transition-state theory on r2SCAN+rVV10 predicts that the reaction O-H* + Ru(cymene)(chd) → O-Ru(chd)(cymene·H)* (Ru(cymene)(chd) = (1,3-cyclohexadiene)(p-cymene)ruthenium) at a full inhibitor layer of acetic acid (bound by AcOH + OH* → C2H3O2* + H2O; 0.7 per nm²) on methylated amorphous SiO2 (a model of SiOCH), with 2.8 Si-CH3 and 1.4 OH per nm² (1.45 nm² cell, gas at 10 Pa) (remark: not checked against measurements; an unconfirmed saddle; one patch of a glass that a learned potential made; the product can fall back, so it assumes a further step that takes 1 s; the slab may have a lower form; with estimated vibrations) has a log10(net TOF / s⁻¹) at 150 °C, without competing reactions of -25.7, a log10(net TOF / s⁻¹) at 250 °C, without competing reactions of -23.9 and a log10(net TOF / s⁻¹) at 350 °C, without competing reactions of -22.7.